Simulation summary

DFT (r2SCAN) run on ReZn (R-3m) finished: ρ = 14.62 g/cc, cohesive energy = 4.27 eV atom⁻¹, DOS at the Fermi level = 0.54 per eV per atom
DFT (r2SCAN) run on SrReOF4 (C2/c) finished: ρ = 5.37 g/cc, energy relative to competing phases = 100 meV/atom, cohesive energy = 5.15 eV atom⁻¹
DFT (r2SCAN) run on Y3Mn3Ga2B (P-62m) finished: ρ = 5.64 g/cc, cohesive energy = 4.14 eV atom⁻¹, DOS at the Fermi level = 0.34 per eV per atom
DFT (r2SCAN) run on SrHf(BO3)2 (R-3) finished: ρ = 5.25 g/cc, energy relative to competing phases = -14 meV/atom, cohesive energy = 6.96 eV atom⁻¹
DFT (PBE) run on LaNi2Sn2 (P4/nmm) finished: ρ = 7.91 g/cc, energy relative to competing phases = -18 meV/atom, cohesive energy = 4.58 eV atom⁻¹, DOS at the Fermi level = 0.72 per eV per atom
DFT (PBE) run on Hf2SiO6 (C2/c) finished: ρ = 7.37 g/cc, energy relative to competing phases = 38 meV/atom, cohesive energy = 7.22 eV atom⁻¹
DFT (r2SCAN) run on ramsdellite TiO2 (Pnma) finished: ρ = 3.90 g/cc, energy relative to competing phases = 57 meV/atom, cohesive energy = 6.72 eV atom⁻¹ [experiment: density = 3.87 g/cm³ (TiO2-R (ramsdellite)); TiO2 (phase not stated): cohesive energy = 1916 kJ/mol (atomization enthalpy from thermochemical formation enthalpies)]
DFT (PBE) run on NaMnSe2 (I-42d) finished: ρ = 4.00 g/cc, energy relative to competing phases = 105 meV/atom, cohesive energy = 3.19 eV atom⁻¹, DOS at the Fermi level = 0.14 per eV per atom
DFT (r2SCAN) run on LaLuAl2O6 (Pmc21) finished: ρ = 7.33 g/cc, energy relative to competing phases = 43 meV/atom, cohesive energy = 6.82 eV atom⁻¹
DFT (r2SCAN) run on Fe2NiSi2 (C2/m, monoclinic) finished: ρ = 6.94 g/cc, energy relative to competing phases = 60 meV/atom, cohesive energy = 4.95 eV atom⁻¹, DOS at the Fermi level = 0.37 per eV per atom
DFT (PBE) run on TaCo2Be (Fm-3m, cubic) finished: ρ = 10.77 g/cc, energy relative to competing phases = 15 meV/atom, cohesive energy = 5.74 eV atom⁻¹, DOS at the Fermi level = 0.45 per eV per atom
DFT (PBE) run on Tl2LaF5 (C2/c) finished: ρ = 6.51 g/cc, energy relative to competing phases = 17 meV/atom, cohesive energy = 4.67 eV atom⁻¹
DFT (r2SCAN) run on NaRuO3 (Pnna, orthorhombic) finished: ρ = 4.86 g/cc, cohesive energy = 4.50 eV atom⁻¹
r²SCAN+U run on FeSbO4 (P-421m) finished: ρ = 6.03 g/cc, energy relative to competing phases = -81 meV/atom [experiment: FeSbO4 (rutile, P42/mnm): density = 6 g/cm³ (powder)]
r²SCAN+U+rVV10 run on Ba2CoO3I (P4/nmm) finished: ρ = 5.91 g/cc
DFT (r2SCAN) run on Gd2C (Fd-3m) finished: ρ = 7.77 g/cc, energy relative to competing phases = -123 meV/atom, cohesive energy = 5.57 eV atom⁻¹, DOS at the Fermi level = 0.20 per eV per atom